LDA run on K₂H₂S (space group C2/c, No. 15) finished: volume per atom = 18 Å³/atom
MACE-MPA-0 (machine-learned potential) run on Zn₃Mg₂Se₅ (space group R3m, No. 160) finished: elastic tensor component C44 = 17.63 GPa, ν_VRH = 0.318, longitudinal wave velocity of the polycrystalline aggregate = 4.364 km s⁻¹, transverse sound velocity vt of the polycrystalline aggregate = 2.255 km s⁻¹, Debye characteristic temperature from elastic data = 256.7 K